Calculated properties

Compound  Case  Method  Pd-O distance (center to ligand) [Å]  O-Pd-O angle [degrees]
gaseous Pd(OAc)⁺  singlet, cation of: (acetato)palladium  ωB97X-D3(BJ)  1.962  66